Calculated properties

Si–Ge bond oxidation in SiH(GeH3)(SiH3)-GeH3 (SiGe cluster model) by aqueous H2O2, 3 further explicit waters, etchant at 1 mol/L, multistep oxidation by r²SCAN-D4/SMD//B3LYP-D4 (remark: this method missed its lab check; ωB97M-V's barriers for Ge and SiGe are far above those from measured etch rates) -> Δ‡G at 25 °C (greatest increase from the reactants or any preceding local minimum) 97.2 kJ/mol, log₁₀(k_TST/s⁻¹) per bond (25 °C, [etchant] = 1 M) -4.2
NH3-mediated Si–N bond cleavage in the Si(NH2)2(OH)-NHSiH3 cluster model of SiN_x in water, 3 further explicit waters, etchant at 1 mol/L, associative path by ωB97M-V/C-PCM//B3LYP-D4 (remark: this method missed its lab check; ωB97M-V's Si-N barriers are far below those from measured etch rates) -> Δ‡G at 25 °C (greatest increase from the reactants or any preceding local minimum) 101.5 kJ/mol, log₁₀(k_TST/s⁻¹) per bond (25 °C, [etchant] = 1 M) -5.0
aqueous cleavage of the Si-N bond of Si(OSi(OH)3)(OH)2-NHSiH3 (a cluster model of nitride with silica on it) by OH⁻, 3 further explicit waters, etchant at 1 mol/L, associative path by r²SCAN-D4/SMD//B3LYP-D4 (remark: this method missed its lab check; ωB97M-V's Si-N barriers are far below those from measured etch rates) -> Δ‡G at 25 °C (greatest increase from the reactants or any preceding local minimum) 51.9 kJ/mol, log₁₀(k_TST/s⁻¹) per bond (25 °C, [etchant] = 1 M) 3.7
hydrolytic cleavage of the germanium–oxygen bond of the GeO2 model compound Ge(OH)3-OGeH3 by H3O⁺ in aqueous acid, 3 further explicit waters, etchant at 1 mol/L, associative path by ωB97M-V/SMD//B3LYP-D4 (remark: this method missed its lab check; probably too high, as the hydronium must stay beside the bond) -> Δ‡G at 25 °C (greatest increase from the reactants or any preceding local minimum) 54.0 kJ/mol, log₁₀(k_TST/s⁻¹) per bond (25 °C, [etchant] = 1 M) 3.3, log_10 of the second-order transition-state theory rate constant per bond in M⁻¹ s⁻¹ (25 °C, dilute limit) 3.3
the aqueous cleavage of the Si-Si bond of SiH2-SiH2 in the ring SiH2(SiH2)3 (a cluster model of amorphous silicon) by OH⁻, 3 further explicit waters, etchant at 1 mol/L, direct path with no adduct by ωB97M-V/C-PCM//B3LYP-D4 (remark: this method missed its lab check) -> Δ‡G at 25 °C (greatest increase from the reactants or any preceding local minimum) 49.9 kJ/mol, log₁₀(k_TST/s⁻¹) per bond (25 °C, [etchant] = 1 M) 4.1
the aqueous cleavage of the Al-N bond of [Al(OH)3-NH2]⁻ (a cluster model of AlN in an alkali) by HCl, 3 further explicit waters, etchant at 1 mol/L, its parts already together, a path on which the metal first binds the new group by LC-ωPBE-D3(BJ)/SMD//B3LYP-D4 (remark: this method missed its lab check; the metal has fewer neighbors than in many solids, so may react far more easily than its film; the metal may hold too few waters; ωB97M-V's barriers on metals are below measured ones) -> Δ‡G at 25 °C (greatest increase from the reactants or any preceding local minimum) 41.6 kJ/mol, decadic logarithm of the Eyring–Polanyi rate per bond in s⁻¹ at 25 °C with the pre-formed etchant complex at 1 mol dm⁻³ 5.5
aqueous cleavage of the Si-Si bond of SiH(OH)-SiH2 in the ring SiH(OH)(SiH2)4 (a cluster model of amorphous silicon) by water, 3 further explicit waters, in pure water, an alternative to the lowest path found, associative path by ωB97M-V/C-PCM//B3LYP-D4 (remark: this method missed its lab check) -> Δ‡G at 25 °C (greatest increase from the reactants or any preceding local minimum) 98.2 kJ/mol
SiO2 etching by aqueous OH⁻ plus N(CH3)4⁺ (cluster SiF3-OSi(OH)3, Si-O bond broken), 3 further explicit waters, etchant at 1 mol/L, its parts already together, an alternative to the lowest path found, associative path by ωB97M-V/C-PCM//B3LYP-D4 (remark: this method missed its lab check) -> Δ‡G at 25 °C (greatest increase from the reactants or any preceding local minimum) 79.5 kJ/mol
W–O bond cleavage in WO2(OH)-OWO2OH (WO3 cluster model) by HO2⁻ in aqueous solution with the anion's O–O bond left intact, 3 further explicit waters, etchant at 1 mol/L, a path on which the metal first binds the new group by r²SCAN-D4/SMD//B3LYP-D4 (remark: this method missed its lab check; rough, as its top isn't a saddle; the metal has fewer neighbors than in many solids, so may react far more easily than its film; the metal may hold too few waters; ωB97M-V's barriers on metals are below measured ones; forms with a further bridge, which can be much lower, were left out) -> Δ‡G at 25 °C (greatest increase from the reactants or any preceding local minimum) 24.5 kJ/mol, log₁₀(k_TST/s⁻¹) per bond (25 °C, [etchant] = 1 M) 8.5
Si-O bond-breaking step in the wet etch of Si(CH3)3-OSiH3 (cluster model of an organosilicate low-k dielectric) by aqueous HF2⁻ with NH4⁺, 3 further explicit waters, etchant at 1 mol/L, its parts already together, direct path with no adduct by r²SCAN-D4/SMD//B3LYP-D4 (remark: this method missed its lab check) -> Δ‡G at 25 °C (greatest increase from the reactants or any preceding local minimum) 77.1 kJ/mol, decadic logarithm of the Eyring–Polanyi rate per bond in s⁻¹ at 25 °C with the pre-formed etchant complex at 1 mol dm⁻³ -0.7
the aqueous oxidation of the Si-H bond of Si(OSiH3)3-H (a cluster model of silicon's native oxide) by H2O2 with F⁻, 3 further explicit waters, etchant at 1 mol/L, its parts already together, multistep oxidation by LC-ωPBE-D3(BJ)/SMD//B3LYP-D4 (remark: this method missed its lab check) -> Δ‡G at 25 °C (greatest increase from the reactants or any preceding local minimum) 131.9 kJ/mol, decadic logarithm of the Eyring–Polanyi rate per bond in s⁻¹ at 25 °C with the pre-formed etchant complex at 1 mol dm⁻³ -10.3
the aqueous cleavage of the Sn-O bond of Sn(OH)3-OSn(OH)3 (a cluster model of SnO2) by HF with H3O⁺, 3 further explicit waters, etchant at 1 mol/L, its parts already together, a path on which the metal first binds the new group by LC-ωPBE-D3(BJ)/SMD//B3LYP-D4 (remark: this method missed its lab check; the metal has fewer neighbors than in many solids, so may react far more easily than its film; the metal may hold too few waters; ωB97M-V's barriers on metals are below measured ones; forms with a further bridge, which can be much lower, were left out) -> Δ‡G at 25 °C (greatest increase from the reactants or any preceding local minimum) 45.1 kJ/mol, decadic logarithm of the Eyring–Polanyi rate per bond in s⁻¹ at 25 °C with the pre-formed etchant complex at 1 mol dm⁻³ 4.9
Si–N bond cleavage by aqueous HF2⁻ in the silicon nitride cluster model Si(NH2)3-NH2, 3 further explicit waters, etchant at 1 mol/L, associative path by LC-ωPBE-D3(BJ)/SMD//B3LYP-D4 (remark: this method missed its lab check; ωB97M-V's Si-N barriers are far below those from measured etch rates) -> Δ‡G at 25 °C (greatest increase from the reactants or any preceding local minimum) 33.1 kJ/mol, log₁₀(k_TST/s⁻¹) per bond (25 °C, [etchant] = 1 M) 7.0
Si–O bond cleavage in the silicon oxynitride cluster model SiF3-OSi(NH2)3 by OH⁻ in aqueous solution, 3 further explicit waters, etchant at 1 mol/L, associative path by PBE0-D3(BJ)/SMD//B3LYP-D4 (remark: this method missed its lab check) -> Δ‡G at 25 °C (greatest increase from the reactants or any preceding local minimum) 62.8 kJ/mol, log₁₀(k_TST/s⁻¹) per bond (25 °C, [etchant] = 1 M) 1.8
aqueous Si-Si bond oxidation reaction Si(SiH3)(OH)2-SiH3 + H2O2 (cluster model of silicon), 3 further explicit waters, etchant at 1 mol/L, an alternative to the lowest path found, multistep oxidation by r²SCAN-D4/SMD//B3LYP-D4 (remark: this method missed its lab check) -> Δ‡G at 25 °C (greatest increase from the reactants or any preceding local minimum) 58.5 kJ/mol
the aqueous oxidation of the Si-H bond of Si(SiH3)(OH)2-H (a cluster model of silicon) by HO2⁻, 3 further explicit waters, etchant at 1 mol/L, multistep oxidation by r²SCAN-D4/SMD//B3LYP-D4 (remark: this method missed its lab check) -> Δ‡G at 25 °C (greatest increase from the reactants or any preceding local minimum) 32.7 kJ/mol, log₁₀(k_TST/s⁻¹) per bond (25 °C, [etchant] = 1 M) 7.1
aqueous cleavage of the Zn-O bond of Zn(OH)(H2O)2-OZn(OH)(H2O)2 (a cluster model of an oxide of In, Ga, Zn or Sn, such as IGZO or ITO) by HO2⁻ (keeping its O-O bond), 3 further explicit waters, etchant at 1 mol/L, a path on which the metal first binds the new group by r²SCAN-D4/SMD//B3LYP-D4 (remark: this method missed its lab check; the metal has fewer neighbors than in many solids, so may react far more easily than its film; the metal may hold too few waters; ωB97M-V's barriers on metals are below measured ones; forms with a further bridge, which can be much lower, were left out) -> Δ‡G at 25 °C (greatest increase from the reactants or any preceding local minimum) 23.0 kJ/mol, log₁₀(k_TST/s⁻¹) per bond (25 °C, [etchant] = 1 M) 8.8
Si-O bond breaking by HF2⁻(aq) in SiO2 modeled as a Si(OH)F2-OSiH3 cluster, 2 further explicit waters, etchant at 1 mol/L, an alternative to the lowest path found, associative path by ωB97M-V/C-PCM//B3LYP-D4 (remark: this method missed its lab check) -> Δ‡G at 25 °C (greatest increase from the reactants or any preceding local minimum) 43.6 kJ/mol
H3PO4-assisted hydrolysis of the Si–O bond in the SiO2 cluster model Si(OH)3-OSi(OH)3 in aqueous solution, 3 further explicit waters, etchant at 1 mol/L, associative path by ωB97M-V/SMD//B3LYP-D4 (remark: this method missed its lab check; a lower path may exist) -> Δ‡G at 25 °C (greatest increase from the reactants or any preceding local minimum) 90.8 kJ/mol, log₁₀(k_TST/s⁻¹) per bond (25 °C, [etchant] = 1 M) -3.1, log_10 of the second-order transition-state theory rate constant per bond in M⁻¹ s⁻¹ (25 °C, dilute limit) -3.1
aqueous cleavage of the Si-C bond of Si(OH)3-CH2OH (a cluster model of a low-k film, as made or after a plasma) by OH⁻, 3 further explicit waters, etchant at 1 mol/L, associative path by LC-ωPBE-D3(BJ)/SMD//B3LYP-D4 (remark: this method missed its lab check) -> Δ‡G at 25 °C (greatest increase from the reactants or any preceding local minimum) 121.3 kJ/mol, log₁₀(k_TST/s⁻¹) per bond (25 °C, [etchant] = 1 M) -8.5
Si(OH)3-NH2 + H2O reaction in aqueous solution (Si–N cleavage, silicon nitride cluster model), 3 further explicit waters, in pure water, an alternative to the lowest path found, associative path by ωB97M-V/C-PCM//B3LYP-D4 (remark: this method missed its lab check; ωB97M-V's Si-N barriers are far below those from measured etch rates) -> Δ‡G at 25 °C (greatest increase from the reactants or any preceding local minimum) 61.8 kJ/mol
cleavage of the Si–Si bond in the Si cluster model SiH(SiH3)2-SiH3 by HF in water, 3 further explicit waters, etchant at 1 mol/L, direct path with no adduct by ωB97M-V/C-PCM//B3LYP-D4 (remark: this method missed its lab check) -> Δ‡G at 25 °C (greatest increase from the reactants or any preceding local minimum) 129.0 kJ/mol, log₁₀(k_TST/s⁻¹) per bond (25 °C, [etchant] = 1 M) -9.8
Ge–O hydrolysis (cluster: Ge(OH)3-OGeH3, model for: GeO2, reagent and solvent: water), 3 further explicit waters, in pure water, associative path by ωB97M-V/C-PCM//B3LYP-D4 (remark: this method missed its lab check) -> Δ‡G at 25 °C (greatest increase from the reactants or any preceding local minimum) 70.1 kJ/mol, base-10 logarithm of the per-bond Eyring rate (s⁻¹) in neat water at 25 °C 0.5
the aqueous cleavage of the Si-H bond of Si(SiH3)3-H (a cluster model of silicon) by water (helped by ethylenediamine), 3 further explicit waters, etchant at 1 mol/L, associative path by PBE0-D3(BJ)/SMD//B3LYP-D4 (remark: this method missed its lab check) -> Δ‡G at 25 °C (greatest increase from the reactants or any preceding local minimum) 83.2 kJ/mol, log₁₀(k_TST/s⁻¹) per bond (25 °C, [etchant] = 1 M) -1.8
aqueous-phase reaction of OH⁻ with Ge(GeH3)(OH)2-GeH3 (Ge cluster model) that breaks the Ge-Ge bond, 3 further explicit waters, etchant at 1 mol/L, associative path by ωB97M-V/C-PCM//B3LYP-D4 (remark: this method missed its lab check; ωB97M-V's barriers for Ge and SiGe are far above those from measured etch rates) -> Δ‡G at 25 °C (greatest increase from the reactants or any preceding local minimum) 60.4 kJ/mol, log₁₀(k_TST/s⁻¹) per bond (25 °C, [etchant] = 1 M) 2.2
the aqueous cleavage of the Si-O bond of Si(CH3)2(OH)-OH (a cluster model of a low-k organosilicate) by HF with H3O⁺, 3 further explicit waters, etchant at 1 mol/L, its parts already together, direct path with no adduct by LC-ωPBE-D3(BJ)/SMD//B3LYP-D4 (remark: this method missed its lab check) -> Δ‡G at 25 °C (greatest increase from the reactants or any preceding local minimum) 62.1 kJ/mol, decadic logarithm of the Eyring–Polanyi rate per bond in s⁻¹ at 25 °C with the pre-formed etchant complex at 1 mol dm⁻³ 1.9
aqueous oxidation of the Si-Si bond of SiH2(OH)-Si(SiH3)(GeH3)2 (a cluster model of SiGe) by peracetic acid, 3 further explicit waters, etchant at 1 mol/L, multistep oxidation by r²SCAN-D4/SMD//B3LYP-D4 (remark: this method missed its lab check) -> Δ‡G at 25 °C (greatest increase from the reactants or any preceding local minimum) 73.4 kJ/mol, log₁₀(k_TST/s⁻¹) per bond (25 °C, [etchant] = 1 M) -0.1
Si–Sn hydrolysis (cluster: SiH2(OH)-SnH3, model for: SiGeSn, reagent and solvent: water), 3 further explicit waters, in pure water, direct path with no adduct by DLPNO-CCSD(T)/CBS//B3LYP-D4 plus ωB97M-V/SMD solvation (remark: this method missed its lab check) -> Δ‡G at 25 °C (greatest increase from the reactants or any preceding local minimum) 65.3 kJ/mol, base-10 logarithm of the per-bond Eyring rate (s⁻¹) in neat water at 25 °C 1.4
the aqueous cleavage of the Si-Cl bond of SiH(SiH3)2-Cl (a cluster model of silicon after a halogen's etch) by water (helped by HF), 3 further explicit waters, etchant at 1 mol/L, associative path by LC-ωPBE-D3(BJ)/SMD//B3LYP-D4 (remark: this method missed its lab check; rough, as its top isn't a saddle) -> Δ‡G at 25 °C (greatest increase from the reactants or any preceding local minimum) 36.7 kJ/mol, log₁₀(k_TST/s⁻¹) per bond (25 °C, [etchant] = 1 M) 6.4
HCl-mediated Si–N bond cleavage in the Si(NHSiH3)2F-NHSiH3 cluster model of SiN_x in water, 3 further explicit waters, etchant at 1 mol/L, its parts already together, an alternative to the lowest path found, associative path by r²SCAN-D4/SMD//B3LYP-D4 (remark: this method missed its lab check; ωB97M-V's Si-N barriers are far below those from measured etch rates) -> Δ‡G at 25 °C (greatest increase from the reactants or any preceding local minimum) 54.8 kJ/mol
aqueous oxidation of the Si-Si bond of SiH2(OH)-SiH2BH3⁻ (a cluster model of boron-doped silicon) by HO2⁻, 3 further explicit waters, etchant at 1 mol/L, multistep oxidation by ωB97M-V/C-PCM//B3LYP-D4 (remark: this method missed its lab check; continuum solvation is poor at so high a charge) -> Δ‡G at 25 °C (greatest increase from the reactants or any preceding local minimum) 49.8 kJ/mol, log₁₀(k_TST/s⁻¹) per bond (25 °C, [etchant] = 1 M) 4.1
Ga-Sb bond breaking by OH⁻(aq) in GaSb modeled as a GaCl2(H2O)-SbH2 cluster, 3 further explicit waters, etchant at 1 mol/L, hydrolysis by LC-ωPBE-D3(BJ)/SMD//B3LYP-D4 (remark: this method missed its lab check; the metal has fewer neighbors than in many solids, so may react far more easily than its film; the metal may hold too few waters; ωB97M-V's barriers on metals are below measured ones) -> Δ‡G at 25 °C (greatest increase from the reactants or any preceding local minimum) 165.2 kJ/mol, log₁₀(k_TST/s⁻¹) per bond (25 °C, [etchant] = 1 M) -16.2